1. Mo8ZnCa7O32 (P1, #1): r2SCAN V/N 13 Å³/atom
2. NiFe3Mo6N2 (P21, #4), (110)-oriented surface: RPBE RPBE adsorption energy of N -1.46 eV
3. monoclinic yttrium oxytungstate, Y-site Li (LiY): r2SCAN, against HSE06's band edges donor level below the CBM 3.45 eV, acceptor transition level relative to the valence band maximum 1.58 eV, energy separation between the deepest defect level and the nearest band edge 1.58 eV
4. ScGe3 (Cmcm): PBEsol surface energy weighted by Wulff facet area fractions 1.106 J m-2, fraction of the Wulff shape covered by the predominant {hkl} family 39 %, ECS flatness 1.04, elongation of the equilibrium crystal habit 1.05, sphericity Ψ of the equilibrium particle shape 0.95, formation energy ΔE_f for a 5 nm crystallite -0.323 eV/atom
5. In3Y7N2 (I4/mmm, #139), (001)-oriented surface: r2SCAN+rVV10 surface energy 0.8 J m-2
6. ReNb12Bi3O36 (P1, #1): r2SCAN (remark: the magnetic order is undecided) maximum local magnetic moment 0.95 Bohr magnetons, magnetic polarization J 0.03 T, energy change from FM to the most stable non-FM ordering -1 meV per magnetic atom
7. ordered Cu2Mg0.0625Hg0.9375O4 (I-4, #82): r2SCAN+U crystallographic density D_x 8.22 g/cm3, decomposition energy ΔE_d (compound minus competing phases) 66 meV/atom
8. LiGe2N3 (Cmc21, #36): r2SCAN crystallographic density D_x 4.83 g/cm3, decomposition energy ΔE_d (compound minus competing phases) -121 meV/atom, E_coh per atom 4.38 eV/atom
9. Ba2VO4 (P21/c): HSE06 calculated smallest direct band-gap energy E_g,dir 2.57 eV, crystallographic density D_x 5.32 g/cm3, decomposition energy ΔE_d (compound minus competing phases) -26 meV/atom
10. BaBi2Ta2O9 (barium bismuth tantalate) (Cmc21, #36), (110)-oriented surface: r2SCAN surface energy 0.9 J m-2
11. K3P (potassium phosphide) (P63/mmc, #194): r2SCAN+rVV10 V/N 34 Å³/atom
12. Pt2Mg (Fd-3m, #227), neutral vacant Pt site (VPt): r2SCAN change in total cell magnetization due to one vacancy 0.00 Bohr magnetons
13. AlZn16Ca2 (R3m, #160): r2SCAN bulk modulus 80 GPa
14. AlGa2Ti2 (P4/m, #83): r2SCAN+rVV10 E_form -0.5 eV/atom
15. Ni2GdGe2 (I4/mmm, #139), (116)-oriented surface: r2SCAN surface energy 1.4 J m-2
16. Ag2HgSnTe3S (Cm): HSE06 with spin-orbit coupling energy gap E_g from the HSE06 hybrid functional with spin–orbit interaction 0.37 eV, HSE06 spin splitting at the valence band maximum 125 meV, HSE06 linear spin-splitting constant α_VBM 1.82 eV Å, HSE06 Rashba fraction of the VBM spin texture 51 %, HSE06 VB-edge uniaxial spin fraction 98 %, HSE06 overall share of valence-band-edge spins along a single axis 79 %